{"compound": "InBN2", "space_group": "P-4m2", "system": "+1% biaxial strain in the (001) plane", "method": "DFT (PBE)", "volume [Å³/atom]": 10.4}